Calculated properties

The (11-20) facet of ScAuGe (space group P6₃mc) (8.7 Å slab) was studied in SevenNet-0 (machine-learned potential), where its surface energy equals 0.89 J/m².
Within DFT-PBEsol, the (111) surface of SnF2 (space group Fm-3m) (6.7 Å film) is found to have a surface energy of 0.06 J/m².
Within PET-OMat-S+D3(BJ) (machine-learned potential), the (11-20) surface of GaAlSb2 (space group R3m) (11.0 Å film) is found to have a surface energy of 0.71 J/m².
Within DFT-PBE, the (10-10) facet of La₃ScIn₂ (space group P-3m1) (4.8 Å slab) is found to have a surface energy of 0.88 J/m².
The (110) facet of CsCl-type ScRu (6.8 Å slab) was studied in DFT-PBE, where its surface energy equals 1.92 J/m².
Experiment gives Bi (phase not stated) a mean surface energy of 0.5 J/m² (513 K). Within DFT-r2SCAN, the (0001) surface of rhombohedral Bi (space group R-3m) (15.5 Å film) is found to have a surface energy of 0.17 J/m².
The (100) surface of PtPdGe2 (space group Pmn21) (3.7 Å film) was studied in DFT-r2SCAN (remark: doubtful: it includes the strain energy of another functional's geometry), where its surface energy equals 0.90 J/m².
Within PET-OMat-S (machine-learned potential), the (010) facet of ordered Ta₀.₅Nb₀.₅As₀.₅P₀.₅ (space group Imm2) (5.1 Å slab) is found to have a surface energy of 2.41 J/m².